At the DFT (r2SCAN) level, the Ca_K defect in RhNaK2H6 [No. 164] (1 in every 12 substituted) shows a theoretical largest energy gap near the Fermi level of 2.932 eV and a theoretical HOMO-LUMO energy gap ΔE_HL of 0.000 eV.